Calculated properties

r2SCAN+rVV10 predicts that a head-to-tail 90° (011) domain wall in Pca2_1 Hf₀.₅Zr₀.₅O₂ containing the Y_Hf–V_O defect complex (a twin that exchanges b and c, by the operation (a,c,b), cations ordered in planes that alternate along a, charge +1, defect at (0, 0, 0) and (0.25, -0.25, -0.25) of the non-polar parent's cell, 3-fold O site, one defect per 75 Å² of wall) has a d_min(Y) at the lowest-energy domain-wall site of 2.12 Å, a net Bader charge of Y at its preferred position at the wall of 2.22 e, a smallest Y bond length, lower-energy domain of 2.12 Å and a Bader charge of Y in its preferred domain of 2.22 e.
r2SCAN+rVV10 predicts that substitutional Y on the Hf site with a paired O vacancy at the 180° domain boundary on the (010) plane in polar Pca2₁ HfO₂ (Pbca-type DW (tetragonal-mode reversal, no polar-layer shift), charge state +1, complex at (0, 0, 0) and (-0.25, -0.25, 0.25) of the nonpolar parent, 3-coordinate O site, 53 Å² of DW per complex) (remark: the defect changes its form as the wall passes) has a smallest Y bond length, lower-energy domain of 2.17 Å and a Bader charge of Y in its preferred domain of 2.22 e.
r2SCAN+rVV10 gives Y dopant on the Zr site at the 180° (100) domain wall in orthorhombic Pca2_1 ZrO₂ (with the tetragonal pattern reversed and the polar layers in register, charge -1, defect at (0, 0, 0) of the non-polar parent's cell, one defect per 51 Å² of wall) a d_min(Y) at the lowest-energy domain-wall site of 2.16 Å, a net Bader charge of Y at its preferred position at the wall of 2.24 e, a smallest Y bond length, lower-energy domain of 2.16 Å and a Bader charge of Y in its preferred domain of 2.25 e.